Computed values

Crystal & Space group & Functional & Mean Ti–neighbor distance (3 nearest neighbors) [Å] \\
\hline
Ti2VS4Te2 & C2/m & r²SCAN+D3(BJ) & 2.320 \\